Calculated properties

Task: estimate the r²SCAN result for Zn in place of Ti at the (131) twin boundary in C54-phase TiSi2 (1.37 solute atoms per nm², with a the shortest axis and c the longest) (remark: not checked against measurements).
Answer: segregation energy from the same sort of site in bulk TiSi2 (negative if bound) (most stable site) -0.67 eV

Q: What does r²SCAN give for an O atom (bonded to 3 Ga at 1.81 to 1.95 Å) in a-GaZnO (Ga:Zn = 2:1) (defect-free, quenched sample 3) (remark: such values missed their lab check; a learned potential made the glass)?
A: The quadrupole coupling C_Q of ¹⁷O is 3.97 MHz and the field-gradient asymmetry η is 0.23.

Task: estimate the r²SCAN result for an O atom (bonded to 3 In; 2.71 Å from the defect) at interstitial H (charge -1; as H on metal; nearest metals Ga at 1.6 Å, In at 2.8 Å, In at 3.1 Å, In at 3.3 Å and Ga at 3.3 Å) in amorphous phase of In-Ga-Zn-O with 4:1:1 cation stoichiometry (remark: such values missed their lab check; a learned potential made the glass; usually not the lowest form at this charge).
Answer: quadrupole coupling C_Q of ¹⁷O 5.79 MHz and field-gradient asymmetry η 0.88

Task: estimate the r2SCAN on HSE06 geometries result for Sr replacing Ga in GaN (charge 0, spin 1/2, about Cs symmetry, nucleus: Ga with 4 N at 1.92 to 1.98 Å, 1.98 Å from the atom with the most spin) (remark: the isotropic part lacks core polarization; in a test radical the isotropic part was over 25% off the all-electron value).
Answer: isotropic ⁶⁹Ga hyperfine coupling a -71.4 MHz and axial ⁶⁹Ga hyperfine coupling b (A∥ = a + 2b) -2.60 MHz

Task: estimate the BEEF-vdW on rev-vdW-DF2 geometries result for an ordered monolayer of the alcohol C8H18O (R-OH → RO* + H*, R = octyl, H* on a surface anion) on bare tetragonal SrTiO3(001), TiO2-ended (remark: this kind of calculation missed its lab check).
Answer: packing density with the lowest energy per molecule (out of 3.3 and 4.95) 3.30 molecules/nm²

Q: What does harmonic transition-state theory on rev-vdW-DF2 give for the reaction SiN(C(CH3)(NCH3))(CH3)* → Me-amd* + Si* on Ni/Si-terminated NiSi(010) (axes b < a < c) (Me-amd: N,N'-dimethylacetamidinate) (remark: this method missed its lab check on barriers)?
A: The log10 of the forward rate constant in s⁻¹ (200 °C) is 8.2, the log10 of the forward rate constant in s⁻¹ (300 °C) is 9.0, the log10 of the forward rate constant in s⁻¹ (400 °C) is 9.5 and the log10 of the backward rate constant in s⁻¹ (300 °C, per site at unit coverages) is 5.0.

Task: estimate the PBEsol + Landauer transport result for Ti at the Σ9 (114)[1-10] symmetric tilt grain boundary in fcc Ir (substituting for Ir, 3.19 solute atoms per nm²) (remark: the same calculation in r2SCAN missed its lab check on pure metals' clean boundaries; a lower structure may exist; may not be converged).
Answer: specific resistance added to the clean boundary's 0.187 fΩ m², specific resistance 0.730 fΩ m², mean electron reflection probability 60.1 % and Landauer conductance per area 0.8238 ×10¹⁵ S/m²

Q: What does r2SCAN+rVV10 on rescaled r2SCAN geometries give for the He interstitial in NiSi2 (No. 225) (most stable site, He next to 8 Si and 6 Ni, He taken from He gas) (remark: not checked against measurements)?
A: The solution energy (without zero-point energy) is 1.72 eV and the solution energy (with zero-point energy from r2SCAN) is 1.84 eV.

Task: estimate the r²SCAN result for a Ga atom (bonded to 5 O; 3.57 Å from the defect) at an O vacancy holding one H (charge -1; as H on metal; the missing O was bonded to 2 Ga and 1 Zn; nearest metals Ga at 1.6 Å, Ga at 1.6 Å, Zn at 2.3 Å, Ga at 2.9 Å and Ga at 3.1 Å) in a-GaZnO (Ga:Zn = 5:1) (remark: not checked against measurements; a learned potential made the glass; metals trap two of the electrons; without the cell's charged background, about 0.2 eV higher per unit of positive charge; with the core hole its sign may differ).
Answer: initial-state Ga 1s binding-energy shift (relative to its element's mean in the defect-free film) -0.29 eV and initial-state Ga 1s binding-energy shift (relative to the same atom without the defect) -0.11 eV

Q: What does r2SCAN+rVV10 give for a c-HfO2 (111) slab in vacuum (Fm-3m, 5 cation layers) (with 4 H2O taken up on each face per 44 Å² cell) (remark: not checked against measurements; the film left that phase as it relaxed, and what it became depends on the search)?
A: The mean bond length in cation layer 1 (counted from the surface, mean of both faces) is 2.112 Å, the mean bond length in cation layer 2 (counted from the surface, mean of both faces) is 2.129 Å and the mean bond length in cation layer 3 (counted from the surface, mean of both faces) is 2.131 Å.

Task: estimate the PBEsol ΔSCF on r2SCAN+rVV10 geometries result for a C atom (bonded to 2 H, N and C; one of 4 alike) of intact adsorbed Zr(NEtMe)4 on bare Mo(110) slab (coverage 0.65 per nm²) (remark: its lab check passed, but had no case like this).
Answer: core-level C 1s binding energy (from the Fermi level, calibrated to one measured line) 285.55 eV

Q: What does RPBE//r2SCAN+rVV10 give for the etch step (*Si)(*SiH)2Si(CH3) + HCl(g) → (*Si)(*SiH)SiCl(CH3) + *SiH2 (HCl breaking the Si-Si chain bond) on (110) surface of silicon with every outermost atom terminated by a single hydrogen atom (1.25 nm² cell) (remark: r2SCAN+rVV10 missed its lab check on barriers)?
A: The activation barrier (from the adsorbed state) is 2.03 eV, the transition-state energy (relative to the separated reactants) is 2.07 eV, the reverse barrier is 0.33 eV and the overall barrier (largest rise from any state to a later one) is 2.07 eV.